Q: What does DFT-LDA give for rutile TiO2 ((001) film at +3% biaxial strain, space group I-4, the ideal rutile cell's axes a ≤ b, single domain at 0 K and fixed strain) (remark: the same calculation in r2SCAN+rVV10 missed its lab check; undoped rutile TiO2 comes out much too soft)?
A: The mean static permittivity is 166, the static permittivity normal to the film is 254, the static permittivity along a is 122, the static permittivity along b is 122 and the static permittivity along c is 254.

Q: What does r²SCAN+rVV10 with HSE06 band edges give for Cr on Cd's site in wurtzite CdS (P63mc) (in the growth that favours it most, with chemical potentials relative to the elements of -0.45 eV for Cr and 0 eV for Cd) (remark: not checked against measurements)?
A: The formation energy with Fermi level at valence band top (charge +2) is -0.45 eV, the formation energy with Fermi level at valence band top (charge +1) is -0.06 eV, the formation energy with Fermi level at valence band top (charge 0) is 1.10 eV, the formation energy with Fermi level at valence band top (charge -1) is 3.47 eV and the formation energy with Fermi level in mid gap is 1.05 eV.

Q: What does a collision-limit estimate on r²SCAN-D4//PBE0-D3(BJ) give for the gas-phase reaction Ti(SiH3)(NMe2)3 → Ti(NMe2)3 + SiH3 (remark: not checked against measurements)?
A: The log10 of an upper bound on the high-pressure rate constant in s⁻¹ (200 °C) is -8.1, the log10 of an upper bound on the high-pressure rate constant in s⁻¹ (300 °C) is -3.5 and the log10 of an upper bound on the high-pressure rate constant in s⁻¹ (400 °C) is -0.3.

Task: estimate the r2SCAN meta-GGA result for a Zn atom (bonded to 3 O; to 4 O without the defect; 3.45 Å from the defect) at an O vacancy holding one H (charge +1; as H on metal; the missing O was bonded to 1 In, 1 Ga and 2 Zn; nearest metals Zn at 1.9 Å, In at 2.0 Å, Ga at 2.9 Å, Zn at 3.5 Å and Zn at 3.6 Å) in amorphous In-Ga-Zn oxide (In:Ga:Zn = 5:1:6) (remark: such values missed their lab check; a learned potential made the glass; includes a lasting rearrangement of the glass).
Answer: quadrupole coupling C_Q of ⁶⁷Zn 51.8 MHz and field-gradient asymmetry η 0.59

Task: estimate the scalar-relativistic LDA result for a pair of neutral Li and Ga atoms in vacuum (lowest electronic state found, relative to the separated-atom limit) (remark: not checked against measurements).
Answer: interaction energy (1.3 Å apart) 6.017 eV, interaction energy (1.4 Å apart) 4.047 eV, interaction energy (1.5 Å apart) 2.629 eV, interaction energy (1.6 Å apart) 1.611 eV, interaction energy (1.8 Å apart) 0.387 eV and interaction energy (2 Å apart) -0.341 eV

Q: What does r2SCAN meta-GGA give for an O atom (bonded to 2 In and 2 Zn; 3.92 Å from the defect) at interstitial H (charge +1; as a hydroxyl; nearest metals Ga at 2.4 Å, In at 2.4 Å, In at 2.7 Å, Zn at 2.8 Å and Zn at 3.0 Å) in amorphous In-Ga-Zn oxide (In:Ga:Zn = 2:1:2) (remark: such values missed their lab check; a learned potential made the glass)?
A: The quadrupole coupling C_Q of ¹⁷O is -3.67 MHz and the field-gradient asymmetry η is 0.38.

Q: What does DD-r²SCAN + one-dimensional multiphonon theory with HSE06 coupling give for the vacancy-Al pair (VSi–AlSi) in diamond cubic silicon (total magnetic moment 2 μB for q = -1 and 1 μB for q = -2) (remark: the spin is unsure; it has rearranged away from the named sites; from an extrapolated curve; such values missed their lab check badly, and real capture can be far faster)?
A: The direct multiphonon capture cross-section at 300 K (electron capture at charge -1) is 2.8e-17 cm².

Task: estimate the ωB97M-V/SMD//B3LYP-D4 with no outer waters result for the aqueous conversion of [In(C2H7O7P2)(H2O)4]²⁺ (octahedral, singlet, ligand bound by 2 phosphoryl O, protonated at alcohol O and phosphoryl O ×3) to [In(C2H7O7P2)(H2O)5]²⁺ (octahedral, singlet, ligand bound by 1 phosphoryl O, protonated at alcohol O and phosphoryl O ×3) (balanced by liquid water; ligand, in any protonation state: 1-hydroxyethane-1,1-diphosphonate) (remark: not checked against measurements).
Answer: standard Gibbs energy change at 25 °C 8.0 kJ/mol

Q: What does r²SCAN ΔSCF on r²SCAN+rVV10 geometries give for an O atom (in C9H17HfN2O3; bonded to 2 O) of the adsorbed product of the step O-Hf(C5H5)(NMe2)2* + O3 → O-Hf(NMe2)2(C5H5O3)* (earlier: HfCp(NMe2)3 binds at O-H and loses NMe2 as HNMe2) on (101)-oriented α-cristobalite SiO2 with a single-silanol surface concentration of 4.9 × 10¹⁴ cm⁻² (0.61 nm⁻² coverage) (remark: not checked against measurements; the product may have lower forms; less sure, as electrons probably drifted into a level that the hole pulls down)?
A: The core-level O 1s binding-energy shift (relative to O bonded to 2 O in gaseous O3) is -7.35 eV and the final-state (screening) part of the O 1s shift (relative to O bonded to 2 O in gaseous O3) is -2.48 eV.

Task: estimate the DD-PBE0 result for a self-trapped hole center in the peroxide configuration (q = +2) in amorphous In-Ga-Zn oxide (3:2:1 cation ratio) (in a few-Å radius around an O site at the VB edge (original nearest neighbors Zn 1.90 Å, In 2.08 Å, In 2.10 Å), EF at the CB edge, perfect film as reference) (remark: a learned potential made the glass; not checked against measurements, and a related check on crystals missed; one site in one model).
Answer: formation energy (charge +2) 3.54 eV

Task: estimate the r²SCAN+rVV10 result for a C atom (bonded to 3 H and Al) of gaseous methylaluminium (AlMe) (free molecule).
Answer: bond length C-H 1.10 Å and bond length C-Al 1.98 Å

Q: What does transition-state theory on HSE06-D3(BJ)//r²SCAN+rVV10 give for the etch step *In + *OH + HF(g) → *In-F + H2O(g) (HF turning OH into H2O, with its F going to In; once the site has reacted with 1 HF) on bare amorphous InGaZnO4 (1.16 nm² cell) (remark: not checked against measurements; one patch of a glass that a learned potential made; the products lie above the transition state)?
A: The log10 of the rate of crossing the barrier in s⁻¹ (from the gas at 1 Torr, per free site, 25 °C) is 4.9, the log10 of the rate of crossing the barrier in s⁻¹ (from the gas at 1 Torr, per free site, 250 °C) is 3.7, the log10 of the rate of crossing the barrier in s⁻¹ (from the gas at 1 Torr, per free site, 600 °C) is 3.1, the log10 of the rate constant of crossing the barrier in s⁻¹ (from the adsorbed state, 25 °C) is 8.8, the log10 of the rate constant of crossing the barrier in s⁻¹ (from the adsorbed state, 250 °C) is 10.1 and the log10 of the rate constant of crossing the barrier in s⁻¹ (from the adsorbed state, 600 °C) is 10.7.

Q: What does binary-encounter-Bethe (BEB) theory on Hartree-Fock orbitals with an ωB97M-V threshold give for gaseous Mo(MeCp)(CO) (name: carbonyl(methylcyclopentadienyl)molybdenum) (remark: not checked against measurements; Hartree-Fock's electronic state may differ from DFT's; a ground state's spin is unsure)?
A: The total electron-impact ionization cross section at 8 eV is 0.477 Å², the total electron-impact ionization cross section at 10 eV is 1.39 Å², the total electron-impact ionization cross section at 12 eV is 2.83 Å², the total electron-impact ionization cross section at 15 eV is 4.87 Å², the total electron-impact ionization cross section at 20 eV is 9.16 Å² and the total electron-impact ionization cross section at 30 eV is 15.6 Å².

Q: What does RPBE ΔSCF on r²SCAN+rVV10 geometries give for a surface Ru atom (bonded to 6 Al and 4 Ru, and to 2 C of the adsorbate; 0.2 Å above the adsorbate-free surface's top heavy atom; one of 2 alike) beside reacted Mo(CO)6 (split into C5MoO5 (on Al and Ru) and CO (on Al and Ru)) on pristine RuAl(110) (1.00 nm⁻² coverage) (remark: its lab check passed, but had no case like this; other products may be lower)?
A: The core-level Ru 3d5/2 binding-energy shift (relative to the substrate's own line) is 0.43 eV.

Q: What does PBE0-D3(BJ) give for the gas-phase reaction TiCp2(OtBu)2 → TiCp2(OtBu) + OtBu (remark: not checked against measurements)?
A: The bond dissociation enthalpy at 298 K is 249.5 kJ/mol and the reaction entropy at 298 K and 1 bar is 207 J/(mol K).

Q: What does HSE06 ΔSCF on r²SCAN+rVV10 geometries give for a surface O atom (bonded to H, and to C of the adsorbate; donating an H bond to O; 0.5 Å above the adsorbate-free surface's top heavy atom) beside reacted CO2 (turned into CHO3 (with OH from the slab, on Hf)) on amorphous HfO2 with 6.7 OH per nm² (coverage 0.84 per nm²) (remark: its lab check passed, but had no case like this; one small patch, and a learned potential made the glass; other products may be lower)?
A: The core-level O 1s binding energy (from the vacuum level of the adsorbate-free surface, calibrated to one measured line) is 537.33 eV and the core-level O 1s binding-energy shift (relative to the substrate's own line) is 2.98 eV.